DFT results

| Crystal | Space group | Case | Functional | Remark | Result |
|---|---|---|---|---|---|
| alpha-Al2O3 | - | V_O-C_O, μ_tot(q = -1) = 1 μB, μ_tot(q = -2) = 0 μB, q = -2 in a metastable atomic configuration | HISS + one-dimensional multiphonon theory with HSE06 coupling | such values missed their lab check badly, and real capture can be far faster | direct nonradiative multiphonon electron capture cross section at room temperature, initial charge state -1 1.1e-20 cm² |
| an O vacancy with added Cl near the interface of amorphous La2O3 on amorphous SiO2 | - | 0.5 Å into the amorphous La2O3 from interface 1 | r2SCAN | one site in one model; includes a wider rearrangement of the stack; its depth differs with its charge; the same calculation in HSE06 missed its lab check | (+1/-1) charge transition level above the a-La2O3 VBM 2.43 eV |
| the reaction Co(CO)3(NO)* → Co(CO)3* + NO* on Si-terminated CoSi2(111) precovered with 8.1 H per nm² | - | 1.12 nm² cell | rev-vdW-DF2 | this method missed its lab check on clean surfaces' barriers; counts from the reactant's rearranged layer; the top may be too high, as its layer is in a higher form than the reactant's; any barrier to entering the layer is left out; DFT didn't follow the whole path | ETS relative to the gas-phase reactant -0.07 eV |
| Mg_6 on H-terminated Si(100)-(2×1), one H per dimer atom | - | most stable cluster geometry obtained, surface reaction not included | r2SCAN+rVV10 | this method missed its lab check; the intact adatom is only metastable; a larger cell may hold a lower, longer shape; rests on an intact structure that is metastable against reacting with the surface | Eb = [n E_adatom/slab − E_cluster/slab − (n − 1) E_slab]/n 0.39 eV; energy required to detach a single atom from the cluster onto the bare surface as an isolated adatom 0.70 eV |
| the aqueous cleavage of the Si-Si bond of Si(SiH3)(OH)2-SiH3 (a cluster model of silicon) by HF2⁻ | - | 4 further explicit waters, etchant at 1 mol/L, associative path | ωB97M-V/SMD//B3LYP-D4 | this method missed its lab check; the change with temperature is unreliable | activation free energy at 80 °C (largest rise from the reactants or any earlier minimum) 58.8 kJ/mol; decadic logarithm of the Eyring–Polanyi rate per bond in s⁻¹ at 80 °C with etchant at 1 mol dm⁻³ 4.2 |
| AlH2Cl* → AlH2* + Cl* step on the (001) face of Al/Cu-terminated η2-CuAl, indexed with b < c < a | - | - | harmonic transition-state theory on optB88-vdW//rev-vdW-DF2 | the same calculation in rev-vdW-DF2 missed its lab check on barriers | log10(k1/s⁻¹), forward step, T = 200 °C 9.8; log10(k1/s⁻¹), forward step, T = 300 °C 10.2; log10(k1/s⁻¹), forward step, T = 400 °C 10.5; lg(k_rev/s⁻¹) at 300 °C, site-normalised, unit coverages 10.0; reactive sticking coefficient at 300 °C (log10) 0.0 |
| clean GaAs (111)A substrate with the (2×2) surface structure | - | reaction AsH3(g) → AsH2* + H* (dissociative adsorption; AsH2 goes to the Ga atom and H to the As atom) at two bonded surface atoms (bare Ga and bare As), surface cell area 1.66 nm² | r2SCAN+rVV10 | - | d(As-Ga) of the new bond, product 2.44 Å; d(H-As) of the new bond, product 1.51 Å |
| TiO2:Y,W (rutile, 2 Y_Ti + 1 W_Ti in 16 f.u.) | - | most stable ordering identified (P1), optimized at zero stress, undistorted rutile axes labeled so that a ≤ b | PBEsol | not checked against measurements; the rutile cell can't hold a distortion that may lower it; undoped rutile TiO2 comes out much too soft; includes local shifts around the defects | mean polar off-centring of titanium along the a axis 0.011 Å; average polar displacement of Ti along b 0.010 Å; average polar shift of Ti in the c direction 0.096 Å |
| clean (0001) facet of hexagonal La2O3 | - | band of the C-H stretch of CH3 bonded to N (the 3rd highest in wavenumber of 3 such; one mode per cell) at the reacting site after the step SiMe3(NMe2) → SiMe3* + NMe2*, 1.2 nm² supercell | PBEsol | such values missed their lab check in r2SCAN+rVV10; the product may have lower forms | harmonic frequency 2627 1/cm |
| amorphous GeS2 network | - | reaction S-S + NH3 → S-NH2 + H-S of one molecule with one S-S bond, on average for 3 bonds taken as representative | rev-vdW-DF2 on r2SCAN+rVV10 geometries | barely checked against measurements; a learned potential made the glass; probably about 0.2 eV too low, to judge by coupled cluster on molecules; many such bonds gave no path; at some sites it includes a lasting rearrangement of the glass | ΔE‡ (relative to the separated gas molecule and glass) 1.67 eV |
| germanium interstitial (Ge_i) in the vicinity of the interface between HfO2/SiO2 and Si0.75Ge0.25(001) coherently strained to silicon | - | 1.4 Å into the amorphous SiO2 from interface 4, the lower (001) face of Si0.75Ge0.25 against SiO2, bonded to 3 O at charge +2, bonded to 1 H + 1 O + 2 Si at charge 0 | HSE06 | one site in one model; one charge is only metastable; the defect moves or rebonds away from this site; not converged with the cell's size; its depth differs with its charge; this method missed its lab check | thermodynamic charge transition level ε(+1/0) referenced to the Si0.75Ge0.25 valence band maximum -1.98 eV; EC − Et (+1/0, Si0.75Ge0.25) 2.89 eV; (+1/0) charge transition level above the a-HfO2 VBM 1.53 eV; CTL (+1/0) depth below the a-HfO2 CBM 4.03 eV; (+1/0) charge transition level above the a-SiO2 VBM 2.11 eV; CTL (+1/0) depth below the a-SiO2 CBM 5.36 eV |
| HfZrO4 | Pc | Sr on Hf's site next to Y on Hf's site, polar orthorhombic phase, Hf and Zr in alternate (001) planes, charge 0, spin 1/2, about C1 symmetry | HSE06 | a lower, rearranged state exists | N↑ − N↓ summed over all Hf atoms -0.01 electrons; N↑ − N↓ summed over all O atoms 1.04 electrons; N↑ − N↓ summed over all Sr atoms 0.00 electrons; N↑ − N↓ summed over all Y atoms 0.00 electrons; N↑ − N↓ summed over all Zr atoms -0.03 electrons |
| rutile GeO2 | - | N_O-N_O, charge 0, spin 1, about C2h symmetry, nucleus: O with 3 Ge at 1.88 to 1.92 Å, 2.69 Å from the atom with the most spin, mean of 4 alike | HSE06 | - | principal component of A(¹⁷O) with the smallest absolute value -1.53 MHz; ¹⁷O principal hyperfine coupling constant (middle by magnitude) -1.62 MHz; principal component of A(¹⁷O) with the largest absolute value -6.76 MHz; core spin-polarisation contribution to A_iso(¹⁷O) 1.19 MHz |
| In2O3 (Ia-3) with Ti on 1.56% of the In sites (4.8×10²⁰ cm⁻³) | - | periodic array of neutral dopants, site beside 6 O, at the undoped r2SCAN lattice, site symmetry 2, no spin-orbit coupling | r2SCAN | not checked against measurements; another form is close in energy, and other methods may prefer it | center of gravity of the titanium d level in the conduction band referenced to the valence band maximum 3.58 eV; lowest energy of the titanium d level in the conduction band, referenced to the top of the valence band 3.34 eV; high-energy edge of the titanium d level in the conduction band, measured from the top of the valence band 4.02 eV; occupancy of the Ti d level in the conduction band 0.0 %; weight on the Ti site of the Ti d level in the CB 68 % |
| amorphous indium-zinc oxide (5:1 In:Zn) | - | 10 O atoms (those within 4 Å of the defect) at an O vacancy holding one H (charge +1; as H on metal; the missing O was bonded to 4 In; nearest metals In at 2.1 Å, In at 2.2 Å, In at 2.2 Å, In at 2.4 Å and In at 3.8 Å) | r2SCAN | not checked against measurements; a learned potential made the glass; includes a lasting rearrangement of the glass; without the cell's charged background, about 0.2 eV higher per unit of positive charge | initial-state ⟨EB(defect) − EB(no defect)⟩ for the O 1s level of the same atoms 0.05 eV |
| first transition state in the aqueous cleavage of the Si-O bond of Si(OH)2-O in the ring Si(OH)2O(SiH2O)3 (a cluster model of SiO2) by HF2⁻ with NH4⁺ | - | 3 further explicit waters, etchant at 1 mol/L, its parts already together, associative path; at this point: Si-F forms and H transfer | ωB97M-V/SMD//B3LYP-D4 | - | Wiberg bond order (WBO) of the silicon–oxygen bond to the leaving group 0.71; IAO atomic charge at the Si centre 1.91 e; IAO partial charge of the leaving oxygen atom -1.01 e; bond order (Wiberg) of the nascent Si–F bond 0.19 |